{"compound": "MgSc4InC2", "space_group": "P-6m2, #187", "method": "PET-OMat-S (machine-learned potential)", "bulk modulus B [GPa]": 64}